Computed values

Q: What does r2SCAN+rVV10 give for Fr4RuO4 (I4/m)?
A: The Ru–O nearest-neighbor distance is 1.90 Å and the Fr–O nearest-neighbor distance is 2.85 Å.

Task: estimate the DFT-r2SCAN result for TiLi2Rb3F9 (P-3m1, trigonal).
Answer: Li–F nearest-neighbor distance 1.84 Å, Ti–F nearest-neighbor distance 1.87 Å and Rb–F nearest-neighbor distance 2.86 Å

Q: What does r2SCAN+rVV10 give for VFeTe4 (Pmn2_1, orthorhombic)?
A: The Fe–Te nearest-neighbor distance is 2.56 Å and the V–Te nearest-neighbor distance is 2.62 Å.

Q: What does DFT-r2SCAN give for MoScB2 (Amm2, orthorhombic)?
A: The distance between nearest boron atoms is 1.82 Å, the Mo–B nearest-neighbor distance is 2.30 Å and the Sc–B nearest-neighbor distance is 2.46 Å.